Computed values

* a-InGaZnO4 (low density, 5.53 g/cc), Zn atom (bonded to 5 O; 3.80 Å from the defect) at an O vacancy holding one H (charge +1; as H on metal; the missing O was bonded to 1 Ga and 3 Zn; nearest metals Ga at 1.9 Å, Zn at 2.1 Å, Zn at 2.7 Å, Zn at 3.3 Å and Zn at 3.4 Å): HSE06 on r²SCAN geometries (remark: such values missed their lab check; a learned potential made the glass) quadrupole coupling C_Q of ⁶⁷Zn -28.4 MHz
* amorphous Si3N4 with 4.3 NH2 and 4.3 NH per nm², surface N atom (bonded to 2 H, and to C of the adsorbate; 0.9 Å above the adsorbate-free surface's top heavy atom) beside reacted CO2 (turned into CH2NO2 (with NH2 from the slab, on Si)), coverage 0.86 per nm²: r²SCAN on r²SCAN+rVV10 geometries (remark: one small patch, and a learned potential made the glass; the surface is metastable, as it has a lower form; other products may be lower) Bader charge of N (ground state) -1.32 e, Bader charge of N (with the core hole, counting its charge) -1.28 e
* B4C (space group Cm), interstitial iron, chemical potentials referenced to the elemental phases: r²SCAN with HSE06 band edges (remark: a lower state may be missing; not checked against measurements) formation energy with Fermi level in mid gap 3.81 eV, most stable charge with Fermi level in mid gap 0.00 e
* decomposition of chemisorbed or physisorbed AlF3 to surface-bound AlF2 and F on Al/Co-terminated CoAl(110): harmonic transition-state theory on r²SCAN+rVV10//rev-vdW-DF2 (remark: the same calculation in rev-vdW-DF2 missed its lab check on barriers; the slab's lower magnetic state isn't used) log10 of the forward rate constant in s⁻¹ (200 °C) 7.5, log10 of the forward rate constant in s⁻¹ (300 °C) 8.5, log10 of the forward rate constant in s⁻¹ (400 °C) 9.2, log10 of the backward rate constant in s⁻¹ (300 °C, per site at unit coverages) 11.8, log10 of the reaction probability per collision from the gas (300 °C) 0.0
* surface reaction CH3C_ads → CH3_ads + C_ads at the Si-terminated (10-12) surface of TaSi2: optB88-vdW//rev-vdW-DF2 (remark: not checked against measurements; the surface itself rearranges) reaction energy (each species adsorbed separately) 0.56 eV
* reaction of Mo(CH2CHCH2)4(g) with 2 H2(g) to give Mo(s) and 6 C2H4(g): CCSD(T) with measured sublimation enthalpies reaction enthalpy at 298 K -0.12 eV
* one Al atom on a free-standing 1H-NbS2 monolayer with a top-bottom S vacancy pair at the closest possible separation, relaxed adsorption geometry: rev-vdW-DF2 (remark: the same calculation in r2SCAN+rVV10 missed its lab check) distance from the sheet's mid-plane 1.98 Å
* gaseous Ti(SiCl3)Cl3, name: trichloro(trichlorosilyl)titanium: B2GP-PLYP-D3(BJ)//ωB97X-D3(BJ) (remark: not checked against measurements) vertical ionization energy 9.77 eV, adiabatic ionization energy (the cation is rearranged) 7.76 eV, vertical electron affinity 2.38 eV, adiabatic electron affinity 3.02 eV, anion vertical detachment energy 3.42 eV